Calculated properties

At the r2SCAN+rVV10 level, SnInBa2Te5 (space group Cmc21) shows a ρλ figure of merit along the worst transport axis of 646 ×10⁻¹⁶ Ω m².
According to r2SCAN+U, Fr3WF7 (space group P4/mbm) has a magnetic moment on the tungsten atom of 0.92 μB.
At the r2SCAN+rVV10 level, Y2SiBr2 (space group R-3m) shows a V/N of 28.5 Å^3/atom.
At the r2SCAN+rVV10 level, WS2 (space group P-6m2) shows an electron band mass of 0.61 m₀.
According to r2SCAN, ZnPd3Ti2 (space group P4mm) has a mean Bader charge on titanium atoms of 1.51 e, a mean Bader charge on palladium atoms of -0.96 e and a mean Bader charge on zinc atoms of -0.14 e.
At the HSE06 level, VCrMg6O8 (space group P4/mmm) shows a maximum absolute site-projected moment within Cr spheres of 3.17 μB and a maximum absolute site-projected moment within V spheres of 2.20 μB.
According to r2SCAN+rVV10, Sr2GaAsSe5 (space group Cmc21) has a first-order pressure coefficient of the electronic gap of 8.9 meV/GPa, a calculated dE_g/d ln V of -0.42 eV, a calculated rate of change of the minimum vertical gap with the natural logarithm of volume of -0.79 eV and a B of 47.5 GPa.
At the r2SCAN+rVV10 level, C6H17NO2P2 (space group P-1) shows an E_form of -0.39 eV atom⁻¹.